Simulation summary

Task: estimate the SevenNet-0 (machine-learned potential) result for Sc2InN [No. 166].
Answer: lowest optical phonon at the zone centre (negative if imaginary) 79.34 cm⁻¹

Task: estimate the r2SCAN result for Ti4PbC3 [No. 194].
Answer: density of states within about 0.4 eV of the Fermi level 0.331 states/eV per atom